DFT results

Formula; Space group; Method; E_mix (ref. AgInTe2 and AgInS2, both I-42d) [meV per atom]
orthorhombic AgInTeS; I212121; DFT (r2SCAN); 30.44